DFT results

Task: estimate the DFT (PBEsol) result for body-centered cubic Mo.
Answer: electronic density of states near the Fermi level (within about 0.2 eV) 0.612 states/eV per atom and average v$_{F}$ 8.069 10⁵ m/s

Q: What does DFT-LDA give for B1 TiC (at 8 GPa)?
A: The electronic density of states near the Fermi level (within about 0.2 eV) is 0.146 states/eV per atom.

Q: What does DFT (PBE) give for FeAl$_{2}$B$_{6}$ [No. 12]?
A: The electronic density of states near the Fermi level (within about 0.2 eV) is 0.233 states/eV per atom, the spin polarisation of the electronic states near the Fermi level is -10.25 % and the largest atomic spin magnetic moment is 1.937 μ_B.

Task: estimate the r2SCAN meta-GGA result for Rb2KVF6 [Fm-3m].
Answer: electronic density of states near the Fermi level (within about 0.2 eV) 0.758 states/eV per atom, spin polarisation of the electronic states near the Fermi level 100 % and largest atomic spin magnetic moment 1.876 μ_B

Q: What does DFT (PBEsol) give for a free-standing 2D crystal of CrTaSe$_{4}$?
A: The electronic density of states near the Fermi level (within about 0.2 eV) is 0.387 states/eV per atom, the spin polarisation of the electronic states near the Fermi level is 12.51 % and the largest atomic spin magnetic moment is 2.493 μ_B.

Q: What does DFT (PBEsol) give for Ta2Nb2CN3 [P-6m2] (remark: doubtful)?
A: The electronic density of states near the Fermi level (within about 0.2 eV) is 0.383 states/eV per atom.

Task: estimate the DFT (PBEsol) result for a sheet of TaMoS2Se2 (+1% biaxial strain in its plane).
Answer: electronic density of states near the Fermi level (within about 0.2 eV) 0.394 states/eV per atom, strain energy 2.572 meV per atom and average in-plane stress (tensile positive) 1.401 N/m

Q: What does PBE+D3 give for La6ZnSiC2 [P4/mmm]?
A: The electronic density of states near the Fermi level (within about 0.2 eV) is 0.941 states/eV per atom.

Q: What does DFT-LDA give for LiZn$_{2}$ [No. 191]?
A: The electronic density of states near the Fermi level (within about 0.2 eV) is 0.259 states/eV per atom and the average v$_{F}$ is 10.33 10⁵ m/s.

Task: estimate the rev-vdW-DF2 result for ReTe$_{2}$ [No. 164].
Answer: electronic density of states near the Fermi level (within about 0.2 eV) 0.668 states/eV per atom, average v$_{F}$ 3.304 10⁵ m/s, spin polarisation of the electronic states near the Fermi level 60.18 %, largest atomic spin magnetic moment 1.008 μ_B and relative energy vs. the 2H polytype 105.0 meV per atom

Q: What does DFT-LDA give for GaSe [P63/mmc] (+3% biaxial strain in the (11-20) plane, other dimensions held)?
A: The electronic density of states near the Fermi level (within about 0.2 eV) is 0.291 states/eV per atom, the strain energy is 18.62 meV per atom and the ⟨σ$_{∥}$⟩ (tension positive) is 4.965 GPa.

Q: What does rev-vdW-DF2 give for ReSeTe [No. 187]?
A: The electronic density of states near the Fermi level (within about 0.2 eV) is 0.978 states/eV per atom.

Q: What does revTPSS give for NbTi$_{2}$VSi$_{4}$ [No. 47]?
A: The electronic density of states near the Fermi level (within about 0.2 eV) is 0.582 states/eV per atom.

Q: What does revPBE give for MgCu2-type ScAl$_{2}$?
A: The electronic density of states near the Fermi level (within about 0.2 eV) is 0.614 states/eV per atom.

Task: estimate the revTPSS result for ZrV$_{4}$N$_{5}$ [No. 71] (+2.4% uniaxial strain along [100]).
Answer: electronic density of states near the Fermi level (within about 0.2 eV) 0.700 states/eV per atom

Q: What does DFT (PBEsol) give for NiSb [F-43m]?
A: The electronic density of states near the Fermi level (within about 0.2 eV) is 0.806 states/eV per atom, the average v$_{F}$ is 7.013 10⁵ m/s and the energy relative to the P63/mmc phase is 548.5 meV per atom.

Q: What does DFT (PBEsol) give for Fe$_{5}$Pt$_{3}$Ni$_{2}$ [No. 123] (+1.5% uniaxial strain along [100], other dimensions held)?
A: The electronic density of states near the Fermi level (within about 0.2 eV) is 0.723 states/eV per atom, the spin polarisation of the electronic states near the Fermi level is -48.75 %, the largest atomic spin magnetic moment is 2.795 μ_B, the strain energy is 3.188 meV per atom and the tension-positive uniaxial stress is 5.648 GPa.

Task: estimate the optB88-vdW result for Cu$_{2}$ZnGeTe$_{4}$ [No. 121] (+0.8% biaxial strain in the (001) plane) (remark: doubtful).
Answer: electronic density of states near the Fermi level (within about 0.2 eV) 0.079 states/eV per atom

Task: estimate the DFT (PBE) result for cubic NbC.
Answer: electronic density of states near the Fermi level (within about 0.2 eV) 0.359 states/eV per atom, average v$_{F}$ 8.233 10⁵ m/s, free-carrier plasma energy averaged over all directions 7.585 eV and ρ$_{0λ}$ averaged over transport directions 7.060 10⁻¹⁶ Ω m²

Task: estimate the DFT-LDA result for WVS3Te [P3m1, No. 156].
Answer: electronic density of states near the Fermi level (within about 0.2 eV) 0.560 states/eV per atom and largest atomic spin magnetic moment 0.018 μ_B

Task: estimate the optB88-vdW result for Ta$_{2}$TiN$_{3}$ [No. 174].
Answer: electronic density of states near the Fermi level (within about 0.2 eV) 0.252 states/eV per atom

Task: estimate the TPSS result for dhcp Mg (started as P63/mmc) (remark: doubtful).
Answer: electronic density of states near the Fermi level (within about 0.2 eV) 0.452 states/eV per atom and average v$_{F}$ 8.551 10⁵ m/s

Q: What does PBE+D2 give for AgAlO$_{2}$ [No. 107] (at 8 GPa)?
A: The electronic density of states near the Fermi level (within about 0.2 eV) is 0.215 states/eV per atom and the average v$_{F}$ is 3.325 10⁵ m/s.

Q: What does DFT (PBEsol) give for Ag$_{3}$Zn$_{3}$Pb$_{2}$ [No. 25]?
A: The electronic density of states near the Fermi level (within about 0.2 eV) is 0.329 states/eV per atom.